Within r²SCAN+rVV10 with HSE06 band edges, a film of hafnium digermanide (010) on indium fluoride (10$\bar{1}$4), fit 2 (remark: this method failed a lab check: a barrier's change between two metals on one substrate) is found to have an electron barrier of 0.572 eV and a hole barrier of 5.87 eV. Within r²SCAN+rVV10 with HSE06 band edges, a film of gold(111) on tungsten disulfide (0001) (remark: this method failed a lab check: a barrier's change between two metals on one substrate) is found to have an electron barrier of 0.800 eV and a hole barrier of 0.704 eV. Within r²SCAN+rVV10 with HSE06 band edges, single-layer gallium(II) sulfide contacted by Nb$_2$CS$_2$ (remark: this method failed a lab check: a barrier's change between two contacts, against spectra) is found to have an electron barrier of 1.97 eV and a hole barrier of 1.31 eV. single-layer hafnium diselenide contacted by titanium(11$\bar{2}$0) was studied in r²SCAN+rVV10 with HSE06 band edges (remark: the sheet didn't stay whole; this method failed a lab check: a barrier's change between two contacts, against spectra), where its electron barrier equals 0.391 eV and its hole barrier equals 0.745 eV. a film of gold(111) on magnesium telluride (10$\bar{1}$0) was studied in r²SCAN+rVV10 with HSE06 band edges (remark: this method failed a lab check: a barrier's change between two metals on one substrate), where its electron barrier equals 1.72 eV and its hole barrier equals 1.39 eV. monolayer WSe2 on TiSe2 was studied in r²SCAN+rVV10 with HSE06 band edges (remark: this method failed a lab check: a barrier's change between two contacts, against spectra), where its electron barrier equals 1.78 eV and its hole barrier equals -0.0335 eV. single-layer MoSSe (S side down) contacted by antimony(0001) was studied in r²SCAN+rVV10 with HSE06 band edges (remark: this method failed a lab check: a barrier's change between two contacts, against spectra), where its electron barrier equals 0.166 eV and its hole barrier equals 1.78 eV. Within r²SCAN+rVV10 with HSE06 band edges, a film of titanium trialuminide (112) on AlGaN$_2$(100) [wurtzite (11-20)] (remark: this method failed a lab check: a barrier's change between two metals on one substrate) is found to have an electron barrier of 1.63 eV and a hole barrier of 2.75 eV. a film of copper(111) on cadmium bromide (0001) [4H polytype] was studied in r²SCAN+rVV10 with HSE06 band edges (remark: this method failed a lab check: a barrier's change between two metals on one substrate), where its electron barrier equals 0.247 eV and its hole barrier equals 3.64 eV. single-layer tin monosulfide contacted by Ti$_3$C$_2$Cl$_2$ was studied in r²SCAN+rVV10 with HSE06 band edges (remark: this method failed a lab check: a barrier's change between two contacts, against spectra), where its electron barrier equals 1.57 eV and its hole barrier equals 0.572 eV. a film of aluminum(110) on bismuth disulfide (110) was studied in r²SCAN+rVV10 with HSE06 band edges (remark: this method failed a lab check: a barrier's change between two metals on one substrate), where its electron barrier equals 0.303 eV and its hole barrier equals 1.12 eV. Within r²SCAN+rVV10 with HSE06 band edges, a film of magnesium(0001) on MgO$_2$H$_2$(0001) (remark: this method failed a lab check: a barrier's change between two metals on one substrate) is found to have an electron barrier of 4.33 eV and a hole barrier of 2.21 eV. In the lab, Mg on Mg(OH)2 shows a Schottky barrier for electrons of 2.15 eV (passive film grown on the metal, in electrolyte, internal photoemission). Within r²SCAN+rVV10 with HSE06 band edges, a film of silver(100) on cadmium bromide (0001) [4H polytype] (remark: this method failed a lab check: a barrier's change between two metals on one substrate) is found to have an electron barrier of 0.0969 eV and a hole barrier of 3.79 eV. Within r²SCAN+rVV10 with HSE06 band edges, a tungsten(110)/olivine-type beryllium aluminate (100) stack is found to have an electron barrier of 4.57 eV. Within r²SCAN+rVV10 with HSE06 band edges, a film of iron platinum (001) on sodium bromide (100) (remark: this method failed a lab check: a barrier's change between two metals on one substrate) is found to have an electron barrier of 2.51 eV and a hole barrier of 2.83 eV. a film of tantalum dioxide (100) on ScAl$_3$N$_4$(010) [wurtzite (11-20)] was studied in r²SCAN+rVV10 with HSE06 band edges (remark: this method failed a lab check: a barrier's change between two metals on one substrate), where its electron barrier equals 1.66 eV and its hole barrier equals 3.38 eV.